Simulation summary

SnZnS2, freestanding sheet by AM05 → computed largest spacing between adjacent energy levels near the Fermi level 1.883 eV, computed energy separation between the highest filled and lowest empty states 1.883 eV
BaAuGa2 in Cmcm, No. 63, (001)-oriented surface, 7.2 Å film by PBEsol → N(E) within ~0.2 eV of EF 0.523 states/eV per atom
TaMoCo3Al7 in P1 by HSE06 → N(E) within ~0.4 eV of EF 0.408 states/eV per atom
Pd8Si in I4/mmm, No. 139 by SOGGA → mean atomic volume 14.0 Å³ per atom
Au2SbTe in R-3m, (11-20) surface, 6.1 Å film by r2SCAN+SOC → N(E) within ~0.2 eV of EF 0.447 states/eV per atom
AgCd3PS6 in Cc, No. 9, neutral interstitial Cd (Cd_i), 44-atom cell by r2SCAN0 → computed largest spacing between adjacent energy levels near the Fermi level 2.588 eV, computed energy separation between the highest filled and lowest empty states 2.588 eV
CaNi4Ga6 in P-6m2, No. 187 by PET-OMat-S (machine-learned potential) → incompressibility 104 GPa
Zr2TiGeO8 in I-4, No. 82, neutral interstitial Zr (Zr_i), 24-atom cell by LDA (remark: doubtful: a missing or small moment may come from starting with too little spin, or none) → largest atomic spin magnetic moment 0.000 μ_B
Sr6TiO8 in Fm-3m, K substituting for Sr, 1 in 12 by DD-r2SCANH (remark: doubtful: the run may have ended in a false, metastable or unconverged electronic or spin state) → computed largest spacing between adjacent energy levels near the Fermi level 4.211 eV, computed energy separation between the highest filled and lowest empty states 0.000 eV, largest atomic spin magnetic moment 0.213 μ_B
FeNi2 in P-62m by r²SCAN → N(E) within ~0.4 eV of EF 0.795 states/eV per atom, spin polarization near EF -66.17 %, largest atomic spin magnetic moment 3.023 μ_B
Cu2Zn3 in Fdd2, No. 43, neutral interstitial C atom (C_i), 30-atom cell by PBEsol → N(E) within ~0.4 eV of EF 0.223 states/eV per atom
Fe8Co7Ni in I4/mmm, No. 139, neutral Co vacancy (VCo) (site 4 of 4), 32-atom cell by HSE06 → N(E) within ~0.4 eV of EF 0.207 states/eV per atom, spin polarization near EF 6.75 %, net spin magnetisation per cell 77.89 μ_B, largest atomic spin magnetic moment 3.419 μ_B